The oxygen self-interstitial paired with antisite gallium on the zinc sublattice in InGaZnO4 (No. 10) (cation-ordered structure, total magnetic moment 0 μB for q = +1 and 1 μB for q = 0, metastable configuration at q = +1) was studied in DD-r2SCAN (remark: a lower electronic state was found; one charge is never the lowest (negative U); the pair isn't bound at some charges; one vibration describes it poorly; from an extrapolated curve; such values missed their lab check), where its electron–phonon coupling strength (Huang–Rhys factor) in charge state 0, from the geometry of charge state +1 equals 140.
the gas-phase protolysis Pt(CH3O)(CH3)2Cp + CH3OH → Pt(CH3O)2(CH3)Cp + CH4 was studied in ωB97M-V//ωB97X-D3(BJ) (remark: this method missed its lab check on transition metals' reaction enthalpies), where its ΔH_rxn at 298 K equals 33.6 kJ/mol, its reaction Gibbs free energy (T = 100 °C, p = 1 bar) equals 47.0 kJ/mol, its reaction Gibbs free energy (T = 200 °C, p = 1 bar) equals 50.6 kJ/mol, its reaction Gibbs free energy (T = 300 °C, p = 1 bar) equals 54.2 kJ/mol and its reaction Gibbs free energy (T = 400 °C, p = 1 bar) equals 57.8 kJ/mol.
Within transition-state theory with Eckart tunneling on r2SCAN-D4//ωB97X-D3(BJ), the gas-phase reaction SiF4 + CH3C(O)OH → SiF3OC(CH3)(O) + HF (remark: the same calculation in ωB97M-V missed its lab check on rates; part of the path wasn't followed, so the barrier may be higher) is found to have a base-10 logarithm of the limiting high-pressure rate constant k∞ in cm³ molecule⁻¹ s⁻¹ at 100 °C of -18.6, a base-10 logarithm of the limiting high-pressure rate constant k∞ in cm³ molecule⁻¹ s⁻¹ at 200 °C of -17.7, a base-10 logarithm of the limiting high-pressure rate constant k∞ in cm³ molecule⁻¹ s⁻¹ at 300 °C of -17.0 and a base-10 logarithm of the limiting high-pressure rate constant k∞ in cm³ molecule⁻¹ s⁻¹ at 400 °C of -16.6.
Within LAK on r2SCAN geometries, an O atom (bonded to 2 In and 2 Zn at 1.93 to 2.30 Å) in amorphous ternary oxide containing indium and zinc in a mole ratio of 2 to 1 (non-defective cell, melt-quench realization 8) (remark: such values missed their lab check; a learned potential made the glass; the sign means little, as η is near 1) is found to have a nuclear quadrupole coupling constant C_Q of ¹⁷O of 2.55 MHz.
Within RPBE//rev-vdW-DF2, cyclo-C(O)CHCHCHCHCH adsorbed on Rh(100) (remark: the same calculation in rev-vdW-DF2 missed its lab check) is found to have a formation energy (gas-phase references: H2O, CH4, H2) of 7.17 eV.
the gas-phase reaction MoOCl2F2 + HF → MoOClF3 + HCl was studied in PBE0-D3(BJ)//ωB97X-D3(BJ) (remark: the same calculation in ωB97M-V missed its lab check on activation energies), where its enthalpy of activation at 298 K (singlet pathway, from separated reactants) equals 23.1 kJ/mol.
Within RPBE, isolated Ti_ad on Co(0001) (biaxial tension, ε = 3%) is found to have a shortest distance to an Co atom at the most stable adsorption site of 2.27 Å, an elevation above the unadsorbed surface's outermost atom at the energetically lowest site of 1.67 Å, a Bader charge in the ground-state adsorption site of 0.92 e and an adatom spin moment magnitude (Hirshfeld) at the preferred adsorption site of 1.18 Bohr magnetons.
Ir in place of one Mo atom 3.0 Å below the Mo(100) surface was studied in RPBE on rescaled rev-vdW-DF2 geometries (remark: the same calculation in rev-vdW-DF2 missed its lab check on pure metals), where its E_sub (Ir replacing Mo, solid Ir and Mo as references) equals 0.34 eV and its seg. energy (ref. like site at depth 4.6 Å, negative favors this site) equals 0.26 eV.
A Ga atom (bonded to 1 H at 1.57 Å and 3 O at 1.88 to 1.93 Å; bonded to the added H; 0.2 Å into the β-Ga2O3 from the interface) at interstitial H (charge -1; 1.1 Å into the amorphous Al2O3 from the interface) in a stack of Al2O3 (amorphous) on Ga2O3(-201) (β phase) was studied in r2SCAN ΔSCF on HSE06 geometries (remark: atoms' shifts narrowly missed their lab check; one small model of the interface; the glass has partly ordered), where its total Ga 2p core-level shift referenced to the mean line of defect-free β-Ga2O3 equals -0.99 eV.
a rutile TiO2 supercell (16 formula units) with 1 Gd and 1 Ta substituting for Ti atoms (energetically preferred among the configurations studied, no residual stress, space group No. 8 (Cm), a ≤ b (ideal rutile host axes), monodomain at 0 K with strain held fixed) was studied in DFT (LDA) (remark: the same calculation in r2SCAN+rVV10 missed its lab check; the rutile cell can't hold a distortion that may lower it; functionals disagree on how polar it is; the cell is polar, so this may be a frozen ferroelectric's response; undoped rutile TiO2 comes out much too soft), where its dielectric constant along b between fields of ±1 MV/cm equals 177, its change in b-axis polarization from 0 to 1 MV/cm, for the stiffer sign of the field equals 15.38 μC cm⁻², its charged energy density for a b-axis field of 1 MV/cm with the dielectrically stiffer polarity equals 6.54 J/cm³, its P(1 MV/cm) − P(0) along the softer sense of b equals 15.84 μC cm⁻² and its Wst (1 MV/cm, E ∥ b, softer sense) equals 6.67 J/cm³.
Within hybrid DFT (HSE06), an O vacancy decorated with NH near the interface of amorphous Al2O3 on amorphous InGaZnO4 (0.6 Å into the a-Al2O3 from interface 1) (remark: one site in one model; a lower structure may be missing; the passivant doesn't stay bonded at the defect; its depth differs with its charge; not checked against measurements) is found to have an energy released on attaching a gas-phase NH radical with EF midway between the VBM and CBM of amorphous InGaZnO4 of 0.98 eV and a binding energy relative to an isolated NH radical (positive if bound) with the Fermi level at the conduction band minimum of amorphous InGaZnO4 of 3.60 eV.
the abstraction reaction IrCl(CO)3 + CH3 → Ir(CO)3 + CH3Cl in the gas phase was studied in ωB97X-D3(BJ), where its molar activation entropy from infinitely separated reactants along the doublet reaction path at 1 bar and 298 K equals -111.0 J/(mol K) and its zero-point energy of the doublet transition state relative to the separated reactants equals 9.6 kJ/mol.
Niobium replacing silicon in RuSi (No. 221) (element-rich limits at μi = μi(pure element) or where a vacancy formation energy reaches zero, other compounds neglected) was studied in PBEsol on r2SCAN geometries (remark: not checked against measurements; may not be converged with the cell's size), where its heat of solution of bulk niobium at the Ru-rich limit equals 0.38 eV and its heat of solution of bulk niobium at the Si-rich limit equals 1.30 eV.
Within HISS, extra H atom at an interstitial site near the amorphous Y2O3/amorphous SiO2 interface (host a-Y2O3, depth from interface 1: 3.8 Å, bonded neighbors: 1 O at q = +2, 3 Y at q = -1) (remark: one site in one model; includes a wider rearrangement of the stack; the H stays a proton, with its electrons on the stack's own atoms; not converged with the cell's size; its depth differs with its charge; the same calculation in HSE06 missed its lab check) is found to have a defect effective U parameter centered on charge state 0 of -1.89 eV.
The ligand transfer F* + TiBr4 → Br* + TiFBr3, which hands Br to a top La atom (originally bonded to 9 F) on (0001) facet of LaF3 (1.33 nm^2 surface supercell) was studied in ωB97M-V//r2SCAN+rVV10 (remark: not checked against measurements; other bonds change too), where its ΔE_rxn (separated reactants → separated products) equals -0.46 eV, its reaction energy before product desorption, relative to the separated reactants equals -1.83 eV and its energy to desorb the gaseous product equals 1.37 eV.
a single H adatom on bare InAs(110) was studied in transition-state theory on PBEsol with r2SCAN+rVV10's prefactor (remark: the same calculation in r2SCAN+rVV10 missed its lab check on barriers), where its per-path rate constant for hopping in the direction with the second-lowest barrier at 25 °C equals 0.0066 s⁻¹, its per-path rate constant for hopping in the direction with the second-lowest barrier at 100 °C equals 8.2 s⁻¹, its per-path rate constant for hopping in the direction with the second-lowest barrier at 250 °C equals 30000 s⁻¹ and its per-path rate constant for hopping in the direction with the second-lowest barrier at 400 °C equals 3e+06 s⁻¹.
Within RPBE-D3//r2SCAN+rVV10, GaEt3 adsorbed on bare rutile TiO2(110) (molecular adsorbate, areal density 0.87 nm⁻²) (remark: not checked against measurements; depends on the slab's thickness; at best metastable, as a reacted form is lower in r2SCAN+rVV10) is found to have an E_ads (negative for stable adsorption) of -1.17 eV.
Within DFT (LDA), vacancy-compensated Zr-doped Al0.75Sc0.25N in the layered hexagonal phase, kept flat, with 6.25% Zr and 2.08% vacancies per cation site (epitaxially strained to the (0001) plane of the wurtzite phase at 0% biaxial strain, single Al32Sc12Zr3N48 SQS) (remark: the same calculation in HSE06 missed its lab check) is found to have a calculated E_gap (counting any defect levels) of 1.4 eV.
gaseous NbPhF4 (name: tetrafluoro(phenyl)niobium) was studied in G0W0@ωB97X-D3(BJ)//ωB97X-D3(BJ) (remark: not checked against measurements), where its ionisation energy of occupied level 1, counted from the highest, degenerate levels grouped equals 9.8 eV, its ionisation energy of occupied level 2, counted from the highest, degenerate levels grouped equals 11.2 eV, its ionisation energy of occupied level 3, counted from the highest, degenerate levels grouped equals 12.7 eV, its ionisation energy of occupied level 4, counted from the highest, degenerate levels grouped equals 13.1 eV, its ionisation energy of occupied level 5, counted from the highest, degenerate levels grouped equals 13.9 eV and its ionisation energy of occupied level 6, counted from the highest, degenerate levels grouped equals 14.4 eV.
the reaction Si2H6* → SiH3SiH2* + H* on Si-terminated NiSi2(111) precovered with 9.5 Cl per nm² (1.15 nm² cell) was studied in rev-vdW-DF2 (remark: the surface itself rearranges; the layer rearranges into a higher form than its reference, and a lower one may exist), where its breaking Si-H bond distance at the TS equals 1.98 Å, its ν_imag of the transition state (magnitude, slab frozen) equals 948 cm⁻¹, its net QTAIM charge on the adsorbate in the transition state equals -0.12 e and its ZPE(TS) − ZPE(reactant state) equals -0.06 eV.
Within DFT (r2SCAN), interstitial Mo in wurtzite GaN (P63mc) (charge +4) is found to have a QTAIM charge of a single N atom 1.8 Å away from the defect centre of -1.28 e, a q_Bader(N) averaged over 2 atoms 2.2 Å from the defect center of -1.58 e, a q_Bader(N) averaged over 2 atoms 2.3 Å from the defect center of -1.59 e, a QTAIM charge of a single Ga atom 2.4 Å away from the defect centre of 1.50 e, a q_Bader(Ga) averaged over 4 atoms 2.6 Å from the defect center of 1.57 e and a QTAIM charge of a single N atom 2.9 Å away from the defect centre of -1.61 e.
Within PBEsol on rescaled r2SCAN geometries, a free-standing 0.75 nm diameter [001] nanowire of Al3Ti (I4/mmm) (D022 structure, 24 atoms per repeat, as Al18Ti6, 300 K, current along the wire) (remark: not checked against measurements; partly reconstructed from the ideal cut) is found to have a ballistic conductance for a Fermi level shift of -0.2 eV of 1.01 G₀, a ballistic conductance for a Fermi level shift of -0.1 eV of 1.01 G₀, a ballistic conductance for a Fermi level shift of +0.1 eV of 1.65 G₀ and a ballistic conductance for a Fermi level shift of +0.2 eV of 1.51 G₀.
A C atom (bonded to 3 F and C; C-F 1.34 to 1.37 Å, C-C 1.49 Å) of intact adsorbed hexafluoroacetylacetone (enol) on TiN(111) with a full NH adlayer extending the nitrogen sublattice (coverage 1.08 × 10¹⁴ cm⁻²) was studied in r2SCAN+rVV10 (remark: an idealized termination; a bond of the surface opens), where its z − z(top heavy atom of the adsorbate-free surface) equals 3.6 Å.
Interstitial chromium diffusion in cubic BN (path: the lowest for long-range travel, charge 0) was studied in DFT (PBEsol) (remark: not checked against measurements), where its migration barrier Em equals 4.37 eV, its activation volume for migration (positive when the barrier increases with pressure) equals 1.9 Å^3, its minimum ∂Em/∂ε_biax over orientations, (001) plane, tensile strain positive equals -228 meV/%, its highest slope of migration energy vs. tensile biaxial strain in the (001) plane among hop orientations equals 32 meV/%, its lower limit over orientations of the slope of hopping barrier versus tensile strain, uniaxial loading along [110] equals -282 meV/% and its maximum strain derivative of the migration barrier over orientations, uniaxial stress along [110] (tensile strain positive) equals 311 meV/%.